Calculated properties

Crystal	Space group	Functional	Result
IrPS	Pca21	r²SCAN	rate of change of the band gap with pressure -7.0 meV/GPa; computed dE_g/d ln V 1.41 eV; computed change in the smallest direct energy gap per unit volumetric strain -2.49 eV; bulk modulus of elasticity 201 GPa
AgHg2PdF8	P2/m	HSE	maximum magnitude of the atomic-sphere moment μ(Pd) 0.64 Bohr magnetons
Hf2N2S	P-3m1, #164	r2SCAN shifted to the HSE06 gap	long-wavelength refractive index 2.73; high-frequency relative permittivity 7.45; n(589 nm) 2.86; long-wavelength birefringence 0.011; refractive-index anisotropy at 589 nm 0.010; direct-transition absorption onset at α = 1 × 10⁴ cm⁻¹ 3.40 eV
La2Ni6ZnGe	C2/m, #12	r²SCAN	ρλ product along the least favorable axis 29.6 ×10⁻¹⁶ Ω m²